Computed values

Formula & Symmetry & System & Method & Remark & Result & experiment \\
\hline
ordered Ba$_{0.75}$Sr$_{0.25}$O & Cmmm & - & PBEsol & - & formation energy -2.63 eV/atom & - \\
intermetallic VCr$_3$ & Cmcm & (010) surface plane, 8.0 Å thick film & HSE06 & - & density of states within about 0.2 eV of the Fermi level 0.623 states/eV per atom & - \\
MgZn$_4$S$_3$Te$_2$ & R3m & (11$\bar{2}$0) surface plane, 6.0 Å thick film & HSE06 & - & electron affinity 3.12 eV & - \\
Mn5Ga6 & Immm & (001) surface, 5.9 Å film & HSE12 & - & calculated band gap 0.00 eV & - \\
rubidium gold oxide Rb$_4$Au$_2$O & C2/m & (010) surface plane, 6.5 Å thick film & PBEsol & - & calculated smallest direct gap 1.290 eV & - \\
Sc4RhAu2Ag & R-3m & (11-20) surface, 9.4 Å film & HSE03 & doubtful: it includes the strain energy of another functional's geometry & surface energy 1.20 J/m2 & - \\
intermetallic Mg$_4$Pd$_2$GaAl & P$\bar{6}$m2 & (11$\bar{2}$0) surface plane, 6.6 Å thick film & r2SCAN & - & density of states within about 0.2 eV of the Fermi level 0.398 states/eV per atom & - \\
gadolinium copper oxide Gd$_3$CuO$_6$ & P$\bar{1}$ & - & r2SCAN & - & volume 13.4 Å³/atom & - \\
Sr3SeTe2 & Immm & (010) surface, 13.0 Å film & HSEsol & - & electron affinity 2.37 eV & - \\
strontium nickel fluoride SrNiF$_6$ & R$\bar{3}$m & - & PBEsol+U & - & calculated smallest direct gap 1.555 eV & - \\
MoSeTe & P63mc & sheet, 1 layer & HSE06 & doubtful & ionization energy 5.90 eV & - \\
magnesium zirconium nitride MgZr$_2$N & R3m & - & TASK & - & density of states within about 0.2 eV of the Fermi level 0.471 states/eV per atom; mean Fermi velocity 4.093 10⁵ m/s & - \\
intermetallic Ru$_2$CoAl$_3$ & P4/nmm & (100) surface plane, 4.1 Å thick film & PBEsol & - & work function 4.70 eV & - \\
intermetallic Ni$_5$Ga$_6$ & Immm & (001) surface plane, 5.9 Å thick film & r2SCAN & - & density of states within about 0.2 eV of the Fermi level 0.548 states/eV per atom & - \\
ZrMo2N3 & P63/mcm & W substituting for Mo, 1 in 12 & r2SCAN & - & lattice constant a 5.069 Å; lattice constant c 5.769 Å; mean distance from the doped site to its 6 nearest neighbours 2.182 Å; change in volume per atom 0.012 % & - \\
Sb$_2$Se$_3$ & P2$_1$/m & - & SOGGA & - & calculated smallest direct gap 0.196 eV & Sb2Se3 (orthorhombic, Pnma): smallest direct gap = 1.17 eV (298 K) \\
intermetallic NbWMo & C2/m & - & r2SCAN & - & calculated band gap 0.00 eV & - \\
intermetallic Au$_8$In$_3$ & C2/m & - & r2SCAN+SOC & - & density of states within about 0.4 eV of the Fermi level 0.260 states/eV per atom & - \\
Ga$_6$PSb$_3$As$_2$ & C2 & - & PBE0-1/3 & - & calculated band gap 1.82 eV & - \\
TiGeTe$_6$ & C2/m & - & HSEsol+SOC & - & calculated band gap 0.46 eV & - \\
MoReS3Se & Cm & neutral S vacancy (site 3 of 6), 24-atom cell, from the pure elements & r2SCAN+D3(BJ) & - & formation energy 1.80 eV & - \\
AsP & R$\bar{3}$m & two-dimensional crystal, thickness of 3 layers & rVV10 & doubtful & work function 4.12 eV & - \\
intermetallic TiRh$_2$ & - & (010) surface slab, approximately 12 Å thick, with Ta on the outermost Ti sites & r2SCAN & - & density of states within about 0.2 eV of the Fermi level 0.521 states/eV per atom & - \\
intermetallic Mg$_3$AgCu$_2$ & P4/mmm & (110) surface plane, 8.8 Å thick film & r2SCAN & - & surface energy 1.01 J/m2 & - \\
B$_4$P$_3$As & P3m1 & - & HSE06 & - & formation energy -0.37 eV/atom & - \\
LaZnGa3 & P21/m & (001) surface, 5.7 Å film & PBEsol & - & density of states within about 0.2 eV of the Fermi level 0.369 states/eV per atom & - \\
intermetallic RuOs$_2$Pd$_4$ & C2/m & - & PBEsol & - & bulk modulus 269 GPa & - \\
titanium vanadium arsenide TiVAs & P4/nmm & (100) surface plane, 5.3 Å thick film & HSE06 & - & calculated band gap 0.00 eV & - \\
intermetallic RbNaTlBi & - & (11$\bar{2}$0) surface slab, roughly 11 angstroms thick, using the ordered phase's crystallographic axes, outermost sodium atoms replaced by potassium & r2SCAN & - & electron affinity 1.68 eV & - \\
manganese nitride Mn$_3$N$_2$ & R$\bar{3}$c & - & PET-OMat-S (machine-learned potential) & - & lowest optical phonon at the zone centre (negative if imaginary) 154.3 cm⁻¹ & - \\
InGa$_5$TeSe$_5$ & - & neutral Se monovacancy (VSe) (site 1 of 5) in a sheet, 36-atom supercell, referenced to the pure elements & PBEsol & - & formation energy 2.42 eV & - \\
NaLiSeO$_4$ & I$\bar{4}$ & (100) surface plane, 13.2 Å thick film & SevenNet-0 (machine-learned potential) & - & surface energy 0.33 J/m2 & - \\